According to rev-vdW-DF2//r2SCAN+rVV10, SiMe4 adsorbed on GaN(0001), with OH on three in four of the top Ga atoms and H2O on the rest (coverage 0.95 × 10¹⁴ cm⁻², molecular state) (remark: not checked against measurements; the slab has an unscreened polarization field; the surface is metastable, as it has a lower form) has an adsorption energy (negative if bound) of -0.33 eV.